1. YZr2N3 (I4/mmm), Ga interstitial (Ga_i): DFT (r2SCAN) (remark: with one N atom pushed out of its site) effective volume of one added gallium atom 26.0 Å³
2. Hf3C2N (P-3m1), Ga interstitial (Ga_i): DFT (r2SCAN) (remark: with one N atom pushed out of its site) effective volume of one added gallium atom 23.5 Å³